Simulation summary

With WC, we obtain for Zn₂NbHf [Fm3̄m] a mean atomic volume of 16.4 Å³/atom.
With hybrid DFT (HSE06), we obtain for AgCuFr₂O₄ [Amm2] a mean atomic volume of 24.5 Å³/atom.
With DFT (r2SCAN), we obtain for Zn₂SSe [Pmm2] a mean atomic volume of 21.1 Å³/atom.
Calculations on In₂CuLiTe₄ [I4̄] with DFT (LDA) yield a mean atomic volume of 29.6 Å³/atom.